Calculations on KVO(PO4) (Pna21) with r2SCAN+U yield an energy above hull of 0.0 meV/atom and a density of 3.13 g/cm³.
Calculations on La2Zn4InAl3 (P-4m2) with DFT-r2SCAN yield a unscreened plasma energy of free electrons of 4.67 eV, a least unscreened plasma energy over polarisations of 3.70 eV, a lowest plasmon of 12.95 eV, a sunlight absorbed by an opaque piece of 41 %, a daylight through a 10 nm film of 18 % and a width of hyperbolic range of 0.00 eV.
With DFT-r2SCAN, we obtain for Pd2MnAl (P4/mmm) a states at the Fermi level of 0.25 per eV per atom.
With DFT-r2SCAN, we obtain for Ba2PdH2S10O34 (P-1) an elastic constant (C45) of 0.5 GPa, an elastic constant (C46) of 0.8 GPa and an elastic constant (C56) of 2.8 GPa.
With r2SCAN+rVV10, we obtain for CsHg2S2Br (Pmmn) a mean Bader charge (Cs) of 0.83 e, a mean Bader charge (Hg) of 0.54 e, a mean Bader charge (S) of -0.57 e and a mean Bader charge (Br) of -0.77 e.
With DFT-HSE06, we obtain for Na3AsS3 (P2_13) a calculated least direct gap of 3.52 eV and a calculated band gap with spin-orbit coupling of 3.41 eV.
With DFT-r2SCAN, we obtain for Y2UAs3 (I4/mmm) a calculated band gap with spin-orbit coupling of 0.00 eV.
Calculations on K2Ag2TeO6 (C2/m) with DFT-HSE06 yield a calculated least direct gap of 2.06 eV and a calculated band gap with spin-orbit coupling of 1.97 eV.